Calculated properties

DFT-LDA gives Hf$_2$CuSi$_4$ (space group Cmcm, #63) a DOS within ~0.4 eV of E$_F$ of 0.259 states/eV per atom.